DFT results

## antifluorite Mg2Ge in Fm-3m, neutral Mg vacancy, Mg-rich
r²SCAN results
formation energy without structural relaxation: 2.08 eV
ΔM_tot: 0.0 Bohr magnetons

## Ca2Cu9Zn3 in #21, neutral vacant Cu site, site 8l at 0.25 0.06 0.75, Cu-rich
r²SCAN results
formation energy without structural relaxation: 0.68 eV
ΔM_tot: 0.0 Bohr magnetons

## AgCrS2 in R3m, neutral Ag vacancy, Ag-rich
r²SCAN results
formation energy without structural relaxation: 0.79 eV

## YMgZn in #189, neutral vacant Zn site, site 1a at 0 0 0, Zn-rich
r²SCAN results
formation energy without structural relaxation: 1.31 eV

## ZrNb3Ga2C2 in #156, neutral vacant Ga site, site 1a at 0 0 0.66, Ga-rich
r²SCAN results
formation energy without structural relaxation: 2.67 eV
ΔM_tot: 0.0 Bohr magnetons

## Zr3Al3N in #227, neutral vacant N site, N-rich
r²SCAN results
formation energy without structural relaxation: 4.19 eV
ΔM_tot: 0.0 Bohr magnetons

## SrY2Si3O10 in #2, neutral vacant O site, site 2i at 0.24 0.89 0.49, O-rich
r²SCAN results
formation energy without structural relaxation: 6.56 eV
ΔM_tot: 0.0 Bohr magnetons

## Bi2Cu2O2SeS in #99, neutral vacant Cu site, Cu-rich
r²SCAN results
formation energy without structural relaxation: 0.28 eV

## CH3CsN2O in #19, neutral vacant C site, C-rich
r²SCAN+rVV10 results
formation energy without structural relaxation: 9.46 eV
ΔM_tot: 2 Bohr magnetons

## ordered In0.875Al0.125P in #216, neutral vacant P site, site 16e at 0.88 0.88 0.88, P-rich
r²SCAN+rVV10 results
formation energy without structural relaxation: 3.44 eV
ΔM_tot: 1 Bohr magnetons

## Ba2Y(CO3)2F3 in #60, neutral vacant Y site, Y-rich
r²SCAN results
formation energy without structural relaxation: 17.28 eV
ΔM_tot: 1 Bohr magnetons

## Sm11Ni4In9 in Cmmm, neutral In vacancy, site 8q at 0.15 0.07 0.5, In-rich
r²SCAN results
remark: ends as Ni on In's site beside a vacancy of Ni
formation energy without structural relaxation: 2.37 eV
change in total magnetic moment excluding 4f moments: 0.0 Bohr magnetons

## NbS3-I in P-1, neutral Nb vacancy, site 2i at 0.21 0.1 0.34, Nb-rich
r²SCAN+rVV10 results
formation energy without structural relaxation: 5.35 eV
ΔM_tot: 1 Bohr magnetons

## hafnium silicate in #141, neutral vacant O site, O-rich
r²SCAN results
formation energy without structural relaxation: 6.58 eV
ΔM_tot: 0.0 Bohr magnetons

## RbCaLaBr6 in #163, neutral vacant Rb site, Rb-rich
r²SCAN+rVV10 results
formation energy without structural relaxation: 5.81 eV

## ordered Sn0.125Ge0.875Te in #160, neutral vacant Ge site, site 3a at 0 0 0.5, Ge-rich
r²SCAN+rVV10 results
formation energy without structural relaxation: 0.02 eV
ΔM_tot: 0.0 Bohr magnetons